Computed values

HSE06 + transition-state theory with a kT/h prefactor predicts that a Si dangling bond (backed by three Si, a model of the Pb1 centre) near the interface of Si4O5N2 on Si(001) (1.0 Å into the Si from interface 2, total charge 0, reaction: among the atoms of Si-F + H2O, a step that breaks Si-F and Si-O and forms Si-O and Si-F) (remark: one path at one site in one model; a more direct path may be much lower; not checked against measurements) has a log10 of the forward rate per second (at 125 °C) of -17.7, a log10 of the forward rate per second (at 400 °C) of -5.0, a log10 of the reverse rate per second (at 125 °C) of -7.0 and a log10 of the reverse rate per second (at 400 °C) of 1.4.